{"formula": "Na2Hf2SnSe6", "sg": "#12", "xc": "r2SCAN+rVV10", "calculated lowest direct energy gap with spin–orbit effects [eV]": 1.59}